Calculated properties

V2Se3 (vanadium selenide) (C2/c) by HSE -> calculated band gap in one spin channel 1.18 eV
La2Fe2O7 (lanthanum iron oxide) (Fd-3m) by HSE -> calculated band gap in one spin channel 3.20 eV
Sr2PtAlO6 (strontium platinum aluminum oxide) (R-3m) by HSE -> calculated band gap in one spin channel 3.75 eV
Cs4KZn3F12 (cesium potassium zinc fluoride) (Im-3m) by HSE -> calculated band gap in one spin channel 7.82 eV
Ba4Ag6F19 (barium silver fluoride) (I23) by HSE -> calculated band gap in one spin channel 5.72 eV
Rb3BiPu3S8 (rubidium bismuth plutonium sulfide) (R-3m) by HSE -> calculated band gap in one spin channel 3.39 eV
Li8YO6 (lithium yttrium oxide) (R-3) by HSE -> calculated band gap in one spin channel 7.26 eV
TlNiO3 (thallium nickel oxide) (Pnma) by HSE -> calculated band gap in one spin channel 2.26 eV